Computed values

Q: What does r²SCAN give for Ge2 O8 Ti1 Zr1 (I4̄)?
A: The highest zone-center phonon frequency of the computed cell is 803.6 cm^-1 and the mixing energy relative to ZrGeO₄ and TiGeO₄ in the I41/a structure is 18.07 meV/atom.

Task: estimate the r²SCAN result for F1 H3 K4 (I4/mmm).
Answer: unit cell dimension a 5.539 Å, unit-cell edge length c 11.13 Å, crystal density 1.735 g/cm³ and mean nearest-neighbor separation 2.728 Å

Task: estimate the r²SCAN result for Ag1 B1 Hg2 S2 Se2 (Pmn2₁).
Answer: ΔH_f -0.25 eV/atom

Task: estimate the PET-OMat-S (machine-learned potential) result for ZrCoAs (F-43m) (+1.2% biaxial strain in the (001) plane).
Answer: lowest ω_opt(Γ) (< 0 if imaginary) 198.2 cm^-1, average κ_L at 300 K 17.04 W m⁻¹ K⁻¹, lattice contribution to the thermal conductivity normal to the c axis at 300 K 16.79 W m⁻¹ K⁻¹, κ_ph ∥ c at 300 K 17.54 W m⁻¹ K⁻¹ and mean phonon thermal conductivity κ_ph at 300 K, excluding phonon-isotope scattering 17.58 W m⁻¹ K⁻¹